First-principles data

HSE06 run on Ga2S5 [I4/m] (remark: doubtful: two programs disagree under PBEsol) finished: mean distance to the closest neighbouring atom = 2.312 Å
HSE06 run on tetragonal Al2Se4Te [I4/m], (100)-oriented surface, 11.2 Å thick layer finished: mean distance to the closest neighbouring atom = 2.430 Å, film thickness (nucleus to nucleus) = 10.36 Å, minimum distance between any two atoms = 2.337 Å
PBEsol run on TiAl3 (titanium trialuminide), slab cut parallel to the (111) plane, thickness ≈ 9 Å, Ir substituted for the outermost Al finished: mean distance to the closest neighbouring atom = 2.575 Å, thickness between the outermost atoms = 6.920 Å, minimum distance d_min from a substitution site to any atom in the rest of the slab = 2.540 Å
r²SCAN run on MoReS2Te2 [Imm2], (110) surface, 10.0 Å film finished: mean distance to the closest neighbouring atom = 2.465 Å, film thickness (nucleus to nucleus) = 9.315 Å, minimum distance between any two atoms = 2.278 Å
PBEsol run on tetragonal AlIn4P4Sb [I-4m2], (100)-oriented surface, 8.4 Å thick layer finished: mean distance to the closest neighbouring atom = 2.505 Å, film thickness (nucleus to nucleus) = 7.469 Å, minimum distance between any two atoms = 2.339 Å
r²SCAN run on trigonal Cr2InCl6 (chromium indium chloride) [P-31m], (11-20)-oriented surface, 6.2 Å thick layer finished: mean distance to the closest neighbouring atom = 2.387 Å, film thickness (nucleus to nucleus) = 5.596 Å, minimum distance between any two atoms = 2.292 Å
r²SCAN run on In2AlN3 [P-3m1], (11-20) surface, 9.4 Å film finished: mean distance to the closest neighbouring atom = 2.088 Å, film thickness (nucleus to nucleus) = 8.141 Å, minimum distance between any two atoms = 1.893 Å
r²SCAN run on cubic ScIrBi intermetallic [F-43m], (110)-oriented surface, 9.0 Å thick layer finished: mean distance to the closest neighbouring atom = 2.653 Å, film thickness (nucleus to nucleus) = 7.189 Å, minimum distance between any two atoms = 2.533 Å
PBEsol run on Zr2ZnAl, (010) film, about 8 Å thick (on the ordered crystal's own axes), with Ga for the outermost Al finished: mean distance to the closest neighbouring atom = 2.666 Å, thickness between the outermost atoms = 6.415 Å, minimum distance d_min from a substitution site to any atom in the rest of the slab = 2.548 Å
r²SCAN run on orthorhombic LaSc2Ga4 intermetallic [Immm], (100)-oriented surface, 6.1 Å thick layer finished: mean distance to the closest neighbouring atom = 2.671 Å, film thickness (nucleus to nucleus) = 4.257 Å, minimum distance between any two atoms = 2.380 Å
HSE06+D3 run on Bi2Te3 [R3m], sheet, 1 layer finished: mean distance to the closest neighbouring atom = 3.082 Å, thickness between the outermost atoms = 7.569 Å, cell parameter a = 4.354 Å
HSE06+D3 run on GaGeSe [R-3m], sheet, 2 layers finished: mean distance to the closest neighbouring atom = 2.442 Å, thickness between the outermost atoms = 19.31 Å, mean interlayer d-spacing = 11.38 Å
r²SCAN run on stannite Cu2GeHgTe4, (100)-oriented surface, 9.2 Å thick layer finished: mean distance to the closest neighbouring atom = 2.643 Å, film thickness (nucleus to nucleus) = 9.612 Å, minimum distance between any two atoms = 2.481 Å
r²SCAN run on monoclinic Ag5Cu intermetallic [Cm], (010)-oriented surface, 8.5 Å thick layer finished: mean distance to the closest neighbouring atom = 2.678 Å, film thickness (nucleus to nucleus) = 7.183 Å, minimum distance between any two atoms = 2.469 Å
r²SCAN run on orthorhombic Ca4AuSnN2 (calcium gold tin nitride) [Amm2], (110)-oriented surface, 4.3 Å thick layer finished: mean distance to the closest neighbouring atom = 2.352 Å, film thickness (nucleus to nucleus) = 2.860 Å, minimum distance between any two atoms = 1.244 Å
PBEsol run on orthorhombic Fe4Co3PtNi2 intermetallic [Amm2], (010)-oriented surface, 3.6 Å thick layer finished: mean distance to the closest neighbouring atom = 2.404 Å, film thickness (nucleus to nucleus) = 2.309 Å, minimum distance between any two atoms = 2.340 Å